BN in F-43m, As substituting for N at an undissociated screw dislocation, 1/2⟨110⟩ Burgers vector, ⟨110⟩ line direction, most stable core configuration found, defect spacing 10.2 Å along the line; HSE06 on r2SCAN geometries (remark: the same calculation in r2SCAN missed its lab check in Si); E_b to the dislocation (E_b > 0 attractive), E_F − E_VBM = 1.71 eV 1.80 eV; E_b to the dislocation (E_b > 0 attractive), E_F − E_VBM = 4.51 eV 1.84 eV
Mo in Im-3m, Bi substituting for Mo at a ⟨100⟩ edge dislocation, b = ⟨100⟩, line direction ⟨011⟩, slip plane (011), defect spacing of 8.9 Å along the line; RPBE on PBEsol geometries (remark: the same calculation in r2SCAN missed its lab check in other metals); defect–dislocation binding energy, positive for attraction 2.35 eV
AlN in P63mc, N-site Se at an a+c mixed threading dislocation (TMD), Burgers vector b = 1/3⟨11-23⟩, ξ ∥ [0001], glide plane (1-100), most stable core structure found, defect spacing of 10.0 Å along the dislocation line; r2SCAN (remark: this method missed its lab check in Si; the core shifts or is rebuilt, so it depends on the defects' spacing; may not be converged with the cell's size); E_b to the dislocation (E_b > 0 attractive), E_F − E_VBM = 0.9 eV 3.16 eV; E_b to the dislocation (E_b > 0 attractive), E_F − E_VBM = 3.58 eV 5.55 eV
SiC in P63mc, Sc substituting for Si at the C-core basal-plane 90° Shockley partial, 4H polytype, Burgers vector 1/3⟨1-100⟩, line along ⟨11-20⟩, glide plane (0001), core structure: glide set, with the double-period reconstruction, one defect per 12.3 Å of line; r2SCAN (remark: this method missed its lab check in Si); defect–dislocation interaction energy at defect charge q = -1, with attraction counted as positive 1.21 eV; defect–dislocation interaction energy at defect charge q = 0, with attraction counted as positive 1.82 eV
Si in Fd-3m, substitutional Se on the Si site at the 30° Shockley partial dislocation, Burgers vector 1/6⟨112⟩, line along ⟨110⟩, glide plane (111), core structure: glide set, with its core atoms paired along the line, one defect per 15.4 Å of line; dielectric-dependent r2SCAN hybrid on r2SCAN geometries (remark: the same calculation in r2SCAN missed its lab check); defect–dislocation binding energy at midgap E_F, q = 0 at the core and q = +1 in the bulk, positive for attraction 0.78 eV
BP in F-43m, Ge on P's site at the P core of the 30° Shockley partial, Burgers vector 1/6⟨112⟩, line along ⟨110⟩, glide plane (111), core structure: glide set, with its core atoms paired along the line, one defect per 12.8 Å of line; dielectric-dependent r2SCAN hybrid on r2SCAN geometries (remark: the same calculation in r2SCAN missed its lab check in Si; includes the potential of a charged line, which depends on the cell); defect–dislocation interaction energy at defect charge q = -1, with attraction counted as positive 0.95 eV
GaAs in F-43m, substitutional Se on the As site at the As core of a Lomer dislocation, Burgers vector 1/2⟨110⟩, line along ⟨110⟩, glide plane (001), core structure: 5/7 ring, one defect per 16.0 Å of line; r2SCAN (remark: this method missed its lab check in Si; may be much too strong, as the cell's other dislocations add to the shear; includes the potential of a charged line, which depends on the cell; the crystal between the cell's cores is strongly sheared); E_b to the dislocation (E_b > 0 attractive), E_F − E_VBM = 0.24 eV 0.04 eV; E_b to the dislocation (E_b > 0 attractive), E_F − E_VBM = 0.37 eV 0.04 eV
Ta in Im-3m, Ar substituting for Ta at a ⟨100⟩ edge dislocation, b = ⟨100⟩, line direction ⟨011⟩, slip plane (011), defect spacing of 9.3 Å along the line; RPBE on PBEsol geometries (remark: the same calculation in r2SCAN missed its lab check); defect–dislocation binding energy, positive for attraction 2.27 eV